First-principles data

Calculations on tetragonal LaRuIrP2 (P4/nmm, No. 129) with hybrid DFT (HSE06) (remark: doubtful: it includes the strain energy of another functional's geometry) yield a ΔH_f of -1.25 eV per atom. With DFT-PBEsol, we obtain for a neutral O vacancy (site 1 of 2) in YGe2TaO8 (I-4m2) (36-atom cell, from the pure elements) a defect formation enthalpy ΔH_f of 3.56 eV. Calculations on the (010) face of orthorhombic triiron boride (Fe3B) (Pnma, No. 62) (9.8 Å film) with HSE12s yield a magnetization M of 2.15 μB/atom. Calculations on monoclinic Ti4CoNi3Si4 (Pm, No. 6) with PET-OMat-S (machine-learned potential) yield a V/N of 13.1 Å^3/atom. With BEEF-vdW, we obtain for an oxygen dopant on a nitrogen site (next to 4 Sc and 2 Ti) in triclinic Sc2Ti2N3 (P-1, No. 2) (1 in 15) a density of electronic states g(E) within roughly 0.4 eV on either side of the Fermi level of 0.424 states/eV per atom. With hybrid DFT (HSE06), we obtain for orthorhombic silver(III) oxide (Ag2O3) (Fdd2, No. 43) a calculated largest energy gap near the Fermi level of 1.779 eV and a calculated E_gap (HOMO-LUMO) of 1.779 eV. With PET-OMat-S (machine-learned potential), we obtain for an iodine dopant on a tellurium site (site 1 of 2) in monoclinic Cd2Zn2SeTe3 (C2, No. 5) (1 in 12) an energy of substitution of 0.30 eV. With HSE12s+SOC, we obtain for Heusler HfNi2Al a density of electronic states g(E) within roughly 0.2 eV on either side of the Fermi level of 0.503 states/eV per atom and an average Fermi velocity of 4.723 10⁵ m/s. With SCAN, we obtain for monoclinic In4Al2AsSb5 (C2, No. 5) (remark: doubtful: it includes the strain energy of another functional's geometry) a ΔH_f of -0.22 eV per atom. With optB88-vdW, we obtain for monoclinic Ba2Mg6In (C2/m, No. 12) (remark: doubtful) a density of electronic states g(E) within roughly 0.2 eV on either side of the Fermi level of 0.555 states/eV per atom. With DFT-PBEsol, we obtain for a neutral cesium vacancy in orthorhombic Cs2Pd2CoS4 (Fmmm, No. 69) (36-atom cell) a calculated E_gap (HOMO-LUMO) of 0.000 eV. Calculations on tetragonal HfZr2NbN4(110) (P4/mmm, No. 123) (4.5 Å film) with r²SCAN+D3(BJ)-ATM yield a surface energy σ of 1.72 J/m2. With DFT-PBEsol, we obtain for orthorhombic ZnInNO(010) (Pmc2_1, No. 26) (11.6 Å film) a calculated minimum direct energy gap of 0.413 eV. Calculations on a two-dimensional crystal of monoclinic barium diselenite (BaSe2O5) (C2/c, No. 15) (1 layer) with rVV10 yield a cleavage energy of 0.43 J/m2. Calculations on monoclinic MoW5S3Te9 (Cm, No. 8) (far pair) with hybrid DFT (HSE06) (remark: doubtful: it includes the strain energy of another functional's geometry) yield a pair association energy (negative favors association) of 0.001 eV. Calculations on orthorhombic Zr2AuC(001) (Cmcm, No. 63) (7.0 Å film) with DFT (r2SCAN) yield a workfunction of 3.86 eV.